Computed values

| Crystal | Symmetry | Case | Theory | Remark | Result |
|---|---|---|---|---|---|
| W2Mo2S7Se | Pm, monoclinic | -1.5% biaxial strain in the (001) plane | r2SCAN meta-GGA | - | hole mass (harmonic mean over directions) 0.757 m_e |
| NaLaZr2O6 (sodium lanthanum zirconium oxide) | Amm2, orthorhombic | - | r2SCAN+D3(BJ)-ATM | doubtful | mean electron effective mass 0.81 m_e |